Calculated properties

formula, system, functional, remark, log10 of the uptake rate on W(110) over that on Si3N4 (150 °C)
bare W(110) versus amorphous Si3N4 with 4.3 NH2 and 4.3 NH per nm², "initial uptake of tetrakis(dimethylamido)hafnium after the inhibitor trimethoxy(propyl)silane (100 Pa; a layer with a one-molecule gap in each cell wherever it stays), precursor pressure at the surface 10 Pa", transition-state theory on optB88-vdW//r2SCAN+rVV10 (no better than guessing on published processes), "r2SCAN+rVV10 missed its lab check on sticking probabilities; first steps on ideal surfaces, not a film's selectivity; one patch of a glass that a learned potential made; the slab has a lower form; this approach missed its lab check on selectivity", 0.3